DFT results

compound & method & conduction band offset E$_c$(Al$_{0.0625}$Ga$_{0.9375}$As) − E$_c$(Al$_{0.25}$Ga$_{0.75}$As) [eV] & valence band offset E$_v$(Al$_{0.25}$Ga$_{0.75}$As) − E$_v$(Al$_{0.0625}$Ga$_{0.9375}$As) [eV] & theoretical bandgap of Al$_{0.25}$Ga$_{0.75}$As [eV] & theoretical bandgap of Al$_{0.0625}$Ga$_{0.9375}$As [eV] \\
\hline
Al$_x$Ga$_{1-x}$As (x = 0.25)/Al$_x$Ga$_{1-x}$As (x = 0.0625), strained to GaAs (001) & HSE06 + spin-orbit coupling & -0.141 & -0.109 & 1.62 & 1.37 \\